Q: What does ωB97X-D3(BJ) give for the gas-phase ligand exchange Hf(CH3O)4 + Zn(C2H5)2 → Hf(C2H5)(CH3O)3 + Zn(C2H5)(CH3O)?
A: The reaction entropy change ΔS at 298 K and a pressure of 1 bar is 25.7 J/(mol K) and the ZPE correction to ΔH_rxn is -1.1 kJ mol⁻¹.

Q: What does r2SCAN with semicore states give for a Ga atom (bonded to 4 O at 1.81 to 1.85 Å) in amorphous In-Ga-Zn-O (In:Ga:Zn = 1:4:1) (pristine structure from quench run 3) (remark: such values missed their lab check; a learned potential made the glass; the sign means little, as η is near 1)?
A: The C_Q (e²qQ/h) of ⁷¹Ga is 8.8 MHz.

Q: What does ωB97M-V//ωB97X-D3(BJ) give for the reactant complex of the gas-phase addition Mo((CH3)3CN)2Cl2 + H2O → Mo((CH3)3CNH)((CH3)3CN)(OH)Cl2 (singlet state) (remark: not checked against measurements)?
A: The enthalpy at 298 K with respect to the infinitely separated reactants is -44.1 kJ mol⁻¹.

Task: estimate the r2SCAN+rVV10 result for a surface O atom (bonded to H and Hf, and to Si of the adsorbate; accepting an H bond from O; level with the adsorbate-free surface's top heavy atom) beside intact adsorbed SiH3(NMe2) on hydroxylated monoclinic HfO2(-111) surface (2.3 terminal OH/nm², 2.3 bridging OH/nm²) (at a coverage of 0.76/nm²).
Answer: length of the O–H bond 0.96 Å, length of the O–Hf bond 2.26 Å, surface–adsorbate O–Si bond length 1.82 Å and H···A hydrogen-bond length (accepted from O) 1.75 Å

Q: What does r2SCAN + harmonic transition-state theory give for interstitial I (I_i) diffusion in cubic ruthenium aluminide [Pm-3m, No. 221] (resting configuration: I substitutes for Al and expels it, in 1 bar HI + 1 bar H2, ideal dilute solution without compound formation) (remark: not checked against measurements; the lowest interstitial has a host atom off its site, which may take a high barrier to reach; the small cell strains the interstitial, raising its energy; the small cell strains the saddle, raising its energy; reaching this path from the most stable site may cost more)?
A: The common logarithm of the permeability coefficient in atoms per metre per second at 100 °C is -119.2, the common logarithm of the permeability coefficient in atoms per metre per second at 400 °C is -58.5 and the common logarithm of the permeability coefficient in atoms per metre per second at 800 °C is -30.2.

Task: estimate the r2SCAN+rVV10 result for polar orthorhombic ZrO2 (space group Pca2_1) with 6.25% of the cations replaced by Mg and 12.5% by Nb (unstressed, one Zr26Nb4Mg2O64 SQS, uniform polarization inversion, polar → tetragonal → reversed polar).
Answer: saddle-point volume per cation site 33.65 Å3 and computed electronic band gap (at the transition state) 3.54 eV

Q: What does RPBE ΔSCF on r2SCAN+rVV10 geometries give for a C atom (bonded to N and 5 Ta of the surface) of reacted CF2 (split into C (on N and Ta) and 2 × F (on Ta)) on bare, distorted (100) surface of cubic TaN (at a coverage of 0.65/nm²) (remark: its lab check passed, but had no case like this; the thin slab distorts; the surface is metastable, as it has a lower form; the slab is probably too thin, so it may be 0.4 eV off; other products may be lower)?
A: The C 1s core-level binding energy (CLBE, Fermi-level reference, aligned to one measured peak) is 284.17 eV.

Q: What does PBEsol give for VAl3 [I4/mmm] (D022 structure, in shear on (010) along [100], other stresses relaxed) (remark: not checked against measurements)?
A: The engineering shear strain at peak shear stress is 24.5 %.

Task: estimate the RPBE on r2SCAN geometries result for Nb migration by the vacancy mechanism in Ti2AlN [P63/mmc] (on Al's site, paired with a vacancy of Al) (remark: not checked against measurements).
Answer: binding energy of the solute–vacancy pair (positive values mean binding) 0.02 eV

Q: What does r2SCAN give for interstitial H next to Al on the Zn site in cubic zinc sulfide (ground-state configuration in each charge state) (remark: not checked against measurements)?
A: The lowest eigenvalue of the elastic dipole tensor in charge state 0 (positive for lattice expansion) is -1.5 eV, the intermediate principal elastic dipole component, charge 0 (sign convention: positive = expansive) is 2.1 eV and the largest principal value of the elastic dipole tensor in charge state 0 (positive for lattice expansion) is 2.1 eV.

Task: estimate the r2SCAN+rVV10 result for the band of the umbrella of CH3 bonded to C (mixed with the wag of CH2 bonded to C and N; 3 modes per cell) at the reacting site after the step O-SiMe3* + SiH2(NEt2)2 → O-SiH2(NEt2)* + SiMe3(NEt2) (earlier: SiMe3(NMe2) binds at O-H and loses NMe2 as HNMe2) on OH-terminated α-cristobalite SiO2(101) with 4.9 single Si-OH groups per nm² (lateral cell size 1.6 nm²) (remark: not checked against measurements; the product may have lower forms).
Answer: surface-normal component of the infrared intensity per cell 21 km/mol

Task: estimate the r2SCAN+rVV10 result for the reaction O-H* + Hf(NEtMe)4 → O-Hf(NEtMe)3* + HNEtMe (first ligand exchange) on hydroxylated monoclinic ZrO2(-111) with 2.3 terminal OH, 2.3 bridging OH and 2.3 H2O per nm² (1.33 nm² slab cell) (remark: this method missed its lab check on barriers; a higher saddle may lie on the way; the saddle covers only a later part of the step; the saddle covers only part of the step).
Answer: reverse barrier height with respect to the products in their adsorbed state 0.74 eV

Q: What does r2SCAN give for solute Rh atoms in cubic hafnium nitride [Fm-3m, No. 225] (rich limits from the elemental reference phases or the onset of spontaneous vacancy formation, neglecting secondary compound phases) (remark: this method missed its lab check)?
A: The activation energy for Hf-vacancy-mediated diffusion at equilibrium under Hf-rich conditions, referenced to the most stable site is 3.98 eV, the equilibrium activation energy for diffusion by the N vacancy mechanism, relative to its most stable site (Hf-rich limit) is 3.25 eV, the equilibrium activation energy for diffusion by the Hf vacancy mechanism, relative to its most stable site (N-rich limit) is 2.88 eV and the activation energy for N-vacancy-mediated diffusion at equilibrium under N-rich conditions, referenced to the most stable site is 5.70 eV.

Q: What does r2SCAN+rVV10 give for Ni_4 on a bare (110)-oriented rutile TiO2 substrate (most favorable adsorption geometry found, cluster unreacted with the surface) (remark: this method missed its lab check; depends on the slab's thickness)?
A: The cluster binding energy per atom vs. separated adatoms on the surface (positive = bound) is 0.56 eV, the single-atom removal energy, referenced to an isolated adatom on the surface is 0.79 eV, the E_form per atom (vs. bulk metal) is 1.65 eV, the E_b = (E_slab + n E_atom − E_cluster/slab)/n is 3.20 eV and the energy to split into supported clusters of 2 and 2 atoms is 0.88 eV.

Q: What does LC-ωPBE-D3(BJ)/SMD//B3LYP-D4 give for the aqueous etch step in which water, assisted by H3PO4, cleaves the Si-Si bond of the Si cluster model SiH2F-SiH3 (1 M etchant, 3 more waters treated explicitly, associative channel) (remark: this method missed its lab check; the change with temperature is unreliable; the vibrations don't confirm a saddle)?
A: The base-10 logarithm of the per-bond Eyring rate in s⁻¹ at 80 °C and an etchant concentration of 1 mol L⁻¹ is -5.7 and the base-10 logarithm of the per-bond Eyring rate in s⁻¹ at 160 °C and an etchant concentration of 1 mol L⁻¹ is -4.0.

Q: What does optB88-vdW//rev-vdW-DF2 give for adsorbed NH2 on Rh(111) bearing 1.3 preadsorbed 1,1,1,5,5,5-hexafluoroacetylacetonate (hfac) groups per nm² (1.57 nm² cell, hfac: hexafluoroacetylacetonate) (remark: the same calculation in rev-vdW-DF2 missed its lab check on clean surfaces; the clean surface's cell may differ in width)?
A: The ΔE_ads relative to the clean surface (positive = weaker adsorption) is -0.24 eV.

Q: What does RPBE on r2SCAN geometries give for dissolved In in Ru2Al3 [I4/mmm] (rich limits set by the pure elements or spontaneous vacancies, ignoring other compounds) (remark: the same calculation in r2SCAN missed its lab check; this route is in doubt)?
A: The activation energy for Ru-vacancy-mediated diffusion at equilibrium under Ru-rich conditions, referenced to the most stable site is 7.04 eV, the equilibrium activation energy for diffusion by the Al vacancy mechanism, relative to its most stable site (Ru-rich limit) is 2.81 eV, the equilibrium activation energy for diffusion by the Ru vacancy mechanism, relative to its most stable site (Al-rich limit) is 3.40 eV and the activation energy for Al-vacancy-mediated diffusion at equilibrium under Al-rich conditions, referenced to the most stable site is 4.78 eV.

Task: estimate the HSE06 on r2SCAN geometries result for an O atom (of a hydroxyl; neighbours In at 2.17 Å (which has 5 O), Zn at 2.25 Å (5 O), In at 2.37 Å (5 O); H at 0.973 Å; 0.97 Å from the defect) at an O vacancy holding two H (charge +2; as one H on metal and a hydroxyl; the missing O was bonded to 1 In and 2 Zn; nearest metals Zn at 1.9 Å, Zn at 2.0 Å, In at 2.2 Å, Zn at 2.7 Å and Zn at 3.1 Å) in amorphous In-Ga-Zn-O (In:Ga:Zn = 5:1:6) (remark: such values missed their lab check; a learned potential made the glass; the sign means little, as η is near 1).
Answer: nuclear quadrupole coupling constant C_Q of ¹⁷O -6.09 MHz and asymmetry parameter η of the electric field gradient tensor 0.97

Task: estimate the HSE06 result for vanadium on the B site in cubic boron arsenide [F-43m, No. 216] (μ_tot(q = 0) = 2 μB, μ_tot(q = -1) = 3 μB, q = -1 in a metastable atomic configuration) (remark: such barriers missed their lab check, and real ones can be far lower).
Answer: classical electron trapping barrier from configuration-coordinate potential energy curves, defect charge 0 before capture 0.00 eV, Marcus barrier for electron capture in charge state 0 0.00 eV and Marcus activation energy for hole capture by the defect in charge state -1 2.05 eV

Q: What does HSE06 give for O-deficient site (V_O) with added H close to the a-Al2O3/a-SiO2 interface (2.6 Å from interface 1 on the amorphous Al2O3 side) (remark: one site in one model; a metastable level; the glass itself may hold the carrier; the passivant doesn't stay bonded at the defect; includes a wider rearrangement of the stack; its depth differs with its charge; this method missed its lab check)?
A: The thermodynamic charge-state transition energy (+3/+2) measured from the valence band top of amorphous Al2O3 is 4.60 eV.

Task: estimate the LAK on r2SCAN geometries result for a Zn atom (bonded to 4 O at 1.84 to 2.14 Å) in amorphous In-Ga-Zn-O (In:Ga:Zn = 1:2:1) (pristine structure from quench run 6) (remark: such values missed their lab check; a learned potential made the glass).
Answer: ⁶⁷Zn NMR quadrupolar coupling parameter C_Q -33.0 MHz

Task: estimate the r2SCAN result for O-deficient site (V_O) with added H close to the a-La2O3/a-SiO2 interface (6.0 Å from interface 1 on the amorphous SiO2 side) (remark: one site in one model; the passivant doesn't stay bonded at the defect; includes a wider rearrangement of the stack; its depth differs with its charge; not checked against measurements).
Answer: binding energy of H relative to interstitial H at 3.5 Å into the amorphous SiO2, positive for bound, E_F at the a-La2O3 VBM 1.39 eV

Task: estimate the r2SCAN result for interstitial Au in tetragonal N5 Ta4 [I4/m, No. 87].
Answer: Bader charge on Au 0.23 e, local magnetic moment on Au 0 Bohr magnetons, V_rel 12.1 Å3 and closest Au-N contact 2.09 Å

Task: estimate the DD-PBE0 on r2SCAN geometries result for a single Ge interstitial in silicon-rich amorphous SiN:H with 13% H content (midgap Fermi level) (remark: not checked against measurements; the glass is a bond-switching model; no lower charge was tried).
Answer: minimum-energy charge state q 0.00 e